First-principles data

the gas-phase reaction ZrCl2(NH2)2 → ZrCl2(NH2) + NH2 was studied in PBE0-D3(BJ), where its Zr-N distance to the leaving ligand in the reactant equals 2.008 Å, its total Wiberg-Mayer bond order to the leaving ligand equals 1.12, its relaxed force constant of the bond that breaks equals 330 N/m, its Bader charge on the leaving ligand in the reactant equals -0.55 e and its electronic dissociation energy to unrelaxed fragments equals 439 kJ/mol.
Zr-doped wurtzite Zn0.67Mg0.33O with Zr on 2.08% of cation sites and charge-compensating vacancies on 2.08% of cation sites (zero stress, one Zn30Mg16ZrO48 special quasirandom structure (SQS)) was studied in HSE06 (remark: the same calculation in r2SCAN+rVV10 missed its lab check), where its optical permittivity perpendicular to c equals 3.32 and its optical permittivity along c equals 3.38.
Within HSE06-D3(BJ)//r2SCAN+rVV10, the reaction [C2H3O2]* + TiCl4 → Cl* + [C2H3O2]TiCl3 at a full inhibitor layer of acetic acid (bound by AcOH + OH* → C2H3O2* + H2O; 3.4 per nm²), less one molecule per cell, on amorphous SiO2 with 4.1 OH per nm² (1.45 nm² cell) (remark: not checked against measurements; an unconfirmed saddle; one patch of a glass that a learned potential made; the slab has a lower form) is found to have a transition-state energy (relative to the separated reactants) of 0.64 eV and an activation barrier (from the adsorbed state) of 1.47 eV.
An O atom (bonded to 2 Hf at 1.91 to 1.94 Å with an angle of 134°; 3.2 Å into the monoclinic HfO2(001) from the electrode's outer plane) in a stack of monoclinic HfO2(001) between TaN(001) electrodes was studied in r2SCAN ΔSCF (remark: atoms' shifts narrowly missed their lab check; one small model of the interface; the stack has a lower, rebuilt form; the oxide's binding energies are probably too high), where its core-level O 1s binding energy (from the Fermi level, calibrated to one measured line) equals 530.93 eV.
F on O's site next to N on O's site in HfZrO4 [Pc] (polar orthorhombic phase, Hf and Zr in alternate (001) planes, charge +2, at a 3-fold site of O, C1 symmetry) was studied in PBEsol at r2SCAN's lattice (remark: the structure may be metastable in r2SCAN), where its bond length N-O (at the defect) equals 1.522 Å and its mean distance from F to 2 Hf neighbours (for the defect's F) equals 2.196 Å.
Migration of the Fe_In–Va_In pair in bixbyite In2O3 (path: the lowest for long-range travel, charge -3) was studied in HSE06 (remark: a rival form or path lies close; the supercell may bias an open shell's anisotropy; not checked against measurements), where its lowest principal value of the saddle's elastic dipole less the ground state's orientation average (positive if it expands the crystal) equals -7.5 eV, its middle principal value of the saddle's elastic dipole less the ground state's orientation average (positive if it expands the crystal) equals 2.1 eV and its highest principal value of the saddle's elastic dipole less the ground state's orientation average (positive if it expands the crystal) equals 5.3 eV.
a free-standing (110) film of 4 cation layers cut from tetragonal (P42/nmc) HfO2 (indexed on a 3.6 × 3.6 × 5.2 Å cell, with 2 H2O taken up on each face per 26 Å² cell) was studied in r2SCAN+rVV10 (remark: the same calculation in HSE06 missed its lab check; sensitive to the arrangement of H; the k-mesh can miss a band edge), where its ionisation energy (from the bulk band edge, mean of both faces) equals 5.83 eV.
a rutile cell of 8 TiO2 formula units with 2 Ti replaced with Al and 1 O atom removed (lowest arrangement found, (101) film strained 50% of the way to the lattice of RuO2, space group P1, the ideal rutile cell's axes, single domain at 0 K and fixed strain) was studied in LDA (remark: the same calculation in r2SCAN+rVV10 missed its lab check; undoped rutile TiO2 comes out much too soft), where its mean static permittivity equals 43.5, its static permittivity normal to the film equals 58.9, its static permittivity along a equals 32.4, its static permittivity along b equals 31.5 and its static permittivity along c equals 66.6.